Compound  Space group  System  Functional  Remark  Result
OH-terminated amorphous SiO2 (4.1 OH nm⁻²)  -  C atom (in a molecule with no bond to the surface; bonded to H, 2 C and Ru; one of 5 alike) of intact adsorbed (2,4-dimethylpentadienyl)(ethylcyclopentadienyl)ruthenium, 0.69 nm⁻² coverage  HSE06 ΔSCF on r2SCAN+rVV10 geometries  not checked against measurements; one small patch, and a learned potential made the glass; the surface is metastable, as it has a lower form  core-level C 1s binding-energy shift (relative to C bonded to H, 2 C and Ru in gaseous Ru(EtCp)(dmpd), 1.43, 1.43 and 2.22 Å from its heavy neighbours) 0.10 eV
clean (0001) surface of β-Si3N4  -  C atom (bonded to 2 C and N) of intact adsorbed aniline, 0.67 nm⁻² coverage  r2SCAN ΔSCF on r2SCAN+rVV10 geometries  not checked against measurements; the surface is metastable, as it has a lower form  core-level C 1s binding-energy shift (relative to C bonded to N and 2 C in gaseous aniline) -0.19 eV; initial-state part of the C 1s shift (relative to C bonded to N and 2 C in gaseous aniline) 1.39 eV; final-state (screening) part of the C 1s shift (relative to C bonded to N and 2 C in gaseous aniline) -1.58 eV
adsorbate-free Ru (0001) facet  -  C atom (in C6H18HfN3; bonded to 3 H and N; C-N 1.44 Å) of the adsorbed product of the step Hf(NMe2)4 → Hf(NMe2)3* + NMe2*, 0.99 nm⁻² coverage  RPBE ΔSCF on r2SCAN+rVV10 geometries  not checked against measurements; the product may have lower forms; the hole is probably overscreened in this small cell; a charge-transfer final state, so the main line may lie higher  core-level C 1s binding-energy shift (relative to C bonded to 3 H and N in gaseous Hf(NMe2)4, after adding the adsorbate-free surface's work function) -0.35 eV
Mo(110) with one threefold-site O atom per two top-layer Mo atoms (2×1 periodicity)  -  C atom (in C8H24N4Ta; bonded to 3 H and N; one of 8 alike) of reacted Ta(NMe2)5 (split into C8H24N4Ta (on Mo and O) and C2H6N (on Mo)), 0.89 nm⁻² coverage  PBEsol ΔSCF on r2SCAN+rVV10 geometries  not checked against measurements; other products may be lower  core-level C 1s binding-energy shift (relative to C bonded to 3 H and N in gaseous Ta(NMe2)5, after adding the adsorbate-free surface's work function) -0.33 eV
bare TiN (100) substrate  -  C atom (bonded to H and 2 C, and to Ti of the surface; C-C 1.36 to 1.48 Å, C-surface Ti 2.74 Å; one of 2 alike) of intact adsorbed pyridine, 0.86 nm⁻² coverage  PBEsol ΔSCF on r2SCAN+rVV10 geometries  not checked against measurements  core-level C 1s binding-energy shift (relative to C bonded to H and 2 C in gaseous pyridine, 1.39 and 1.39 Å from its heavy neighbours, after adding the adsorbate-free surface's work function) -3.44 eV
bare amorphous InGaZnO4 substrate  -  C atom (bonded to 3 H and C; one of 2 alike) of intact adsorbed ZnEt2, 0.86 nm⁻² coverage  PBEsol ΔSCF on r2SCAN+rVV10 geometries  not checked against measurements; one small patch, and a learned potential made the glass; at best metastable, as a reacted form is lower  core-level C 1s binding-energy shift (relative to C bonded to 3 H and C in gaseous ZnEt2) -0.34 eV
OH-terminated amorphous Al2O3 (7.2 OH nm⁻²)  -  C atom (bonded to 2 H, C and Al; C-C 1.54 Å, C-Al 2.02 Å) of intact adsorbed AlEt3, 0.90 nm⁻² coverage  PBEsol ΔSCF on r2SCAN+rVV10 geometries  not checked against measurements; one small patch, and a learned potential made the glass; the surface is metastable, as it has a lower form  core-level C 1s binding-energy shift (relative to C bonded to 2 H, C and Al in gaseous AlEt3) -1.28 eV
pristine (001) facet of m-HfO2  -  C atom (bonded to 3 H and C; one of 2 alike) of intact adsorbed acetylacetone (enol), 0.95 nm⁻² coverage  r2SCAN ΔSCF on r2SCAN+rVV10 geometries  not checked against measurements; the surface is metastable, as it has a lower form; at best metastable, as a reacted form is lower; a bond of the surface opens  core-level C 1s binding-energy shift (relative to C bonded to 3 H and C in gaseous Hacac, 1.50 Å from its heavy neighbour) -0.80 eV; initial-state part of the C 1s shift (relative to C bonded to 3 H and C in gaseous Hacac, 1.50 Å from its heavy neighbour) 0.28 eV; final-state (screening) part of the C 1s shift (relative to C bonded to 3 H and C in gaseous Hacac, 1.50 Å from its heavy neighbour) -1.08 eV
bare Rh(111)  -  C atom (bonded to O and Co, and to Rh of the surface; one of 2 alike) of intact adsorbed dicobalt hexacarbonyl tert-butylacetylene, coverage 1.01 per nm²  r2SCAN ΔSCF on r2SCAN+rVV10 geometries  not checked against measurements; at best metastable, as a reacted form is lower  core-level C 1s binding-energy shift (relative to C bonded to O and Co in gaseous CCTBA, after adding the adsorbate-free surface's work function) -2.49 eV; initial-state part of the C 1s shift (relative to C bonded to O and Co in gaseous CCTBA, after adding the adsorbate-free surface's work function) 0.48 eV; final-state (screening) part of the C 1s shift (relative to C bonded to O and Co in gaseous CCTBA, after adding the adsorbate-free surface's work function) -2.97 eV
4H-SiC  P63mc  F on C's site, 4H polytype, charge +3, on the C site with 4 Si at 1.88 to 1.90 Å, atom: C with 4 Si at 1.81 to 1.94 Å, 3.2 Å from the defect  PBEsol ΔSCF on r2SCAN geometries  such values missed their lab check  core-level C 1s binding-energy shift (relative to the same site in the perfect crystal) 1.42 eV; core-level C 1s binding-energy shift (relative to the mean over C's sites in the perfect crystal) 1.39 eV
Ir(111), with a quarter layer of O in fcc hollows (2×2)  -  C atom (in C2H5O; bonded to 2 H, O and C) of reacted Si(OEt)4 (split into C6H15O3Si (on Ir and O) and C2H5O (on Ir)), coverage 0.98 per nm²  PBEsol ΔSCF on r2SCAN+rVV10 geometries  not checked against measurements; other products may be lower  core-level C 1s binding-energy shift (relative to C bonded to 2 H, O and C in gaseous Si(OEt)4, after adding the adsorbate-free surface's work function) -1.47 eV
C  Fd-3m  Ge on C's site next to N on C's site, charge -1, atom: C with 3 C at 1.51 to 1.52 Å and 1 Ge at 1.84 Å, 1.8 Å from the defect  HSE06 ΔSCF on r2SCAN geometries  such values missed their lab check  core-level C 1s binding-energy shift (relative to the perfect crystal) -2.13 eV